Calculated properties

Q: What does r2SCAN give for OsHfB (P-62m)?
A: The net spin moment is 0.00 μB per atom.

Q: What does r2SCAN give for RhNbBa2Se6 (P-3m1)?
A: The net spin moment is 0.00 μB per atom.

Measurements on FeF2 (amorphous) find a saturation moment per atom of 1.3 μB (film, approximate; saturated at high field, below 21 K, magnetization).
Q: What does PBE give for FeF2 (Pbca)?
A: The net spin moment is 0.00 μB per atom.

Q: What does r2SCAN give for Be4FeTi (F-43m)?
A: The net spin moment is 0.00 μB per atom.

Task: estimate the r2SCAN+rVV10 result for MoO3 (Ama2).
Answer: net spin moment 0.00 μB per atom

Q: What does r2SCAN give for RuRe2C (P-6m2)?
A: The net spin moment is 0.00 μB per atom.

Q: What does HSE06 give for ZrPbBaO4 (Cm)?
A: The net spin moment is 0.00 μB per atom.

Q: What does HSE06 give for half-Heusler SnIrTa?
A: The net spin moment is 0.00 μB per atom.

Task: estimate the r2SCAN+U result for Cr3Na5O8 (C2).
Answer: net spin moment 0.44 μB per atom

Task: estimate the r2SCAN+rVV10 result for InPS4 (I-4).
Answer: net spin moment 0.00 μB per atom

Q: What does r2SCAN+U give for NiF3 (P-1)?
A: The net spin moment is 0.25 μB per atom.

Task: estimate the PBE result for GaCr4Se8 (Imm2).
Answer: net spin moment 0.84 μB per atom

Task: estimate the r2SCAN result for YAlF6 (Fm-3m).
Answer: net spin moment 0.00 μB per atom

Q: What does r2SCAN give for Sc5CsS8 (C2/m)?
A: The net spin moment is 0.00 μB per atom.

Q: What does r2SCAN+rVV10 give for ThGeI6 (P-31c)?
A: The net spin moment is 0.00 μB per atom.

Q: What does r2SCAN give for Ga2FeMg (Pnma)?
A: The net spin moment is 0.00 μB per atom.